Calculated properties

r²SCAN predicts that a (100)-oriented Ga3PAs2 surface [C2] (11.8 Å thick) has an average nearest-neighbor distance ⟨dNN⟩ of 2.383 Å, a z_max − z_min of the slab's atomic positions of 10.50 Å and a shortest interatomic distance of 2.323 Å.
HSE06 predicts that a (001) film of TaRh2 (film thickness ~12 Å) has a calculated Eg of 0.00 eV.